NaMn3Ti2Ta2O12 (P-1) was studied in r2SCAN meta-GGA, where its volume equals 11.0 Å³ per atom.
Within HSE06 hybrid DFT, zinc metatitanate (C2/m) is found to have a volume of 11.1 Å³ per atom.
ZnBe3Se4 (Amm2) was studied in r2SCAN+rVV10, where its volume equals 18.4 Å³ per atom.
Within r2SCAN meta-GGA, KSr2YPtZn3 (P3m1) is found to have a volume of 33.2 Å³ per atom.